DFT results

Sr2Pt3GaSi4 (P-4m2, No. 115), Ga(Si)[0] (site 2 of 3), 30-atom cell | r2SCAN | near-Fermi-level density of states (DOS, window half-width ≈ 0.4 eV) 0.362 states/eV per atom
VSn4S5Se5 (P3m1, No. 156) | rVV10 | near-Fermi-level density of states (DOS, window half-width ≈ 0.4 eV) 0.310 states/eV per atom | spin polarization near EF 56.16 % | maximum atom-resolved spin moment 1.400 μ_B
NiAgAl3 (I4mm, No. 107), Zn(Al) (next to 4 Ag and 8 Al), 1 in 15 | LDA | near-Fermi-level density of states (DOS, window half-width ≈ 0.4 eV) 0.395 states/eV per atom
HfTi3VN5 (Cm, No. 8), neutral antisite vanadium on the titanium sublattice (site 3 of 3), 30-atom cell | r2SCAN+D3(BJ) | near-Fermi-level density of states (DOS, window half-width ≈ 0.4 eV) 0.398 states/eV per atom